| compound | space group | case | functional | largest single-site spin moment (m_max) [μ_B] |
|---|---|---|---|---|
| cobalt ferrite | Fd3̄m, No. 227 | +1.5% biaxial strain in the (001) plane | LAK | 4.168 |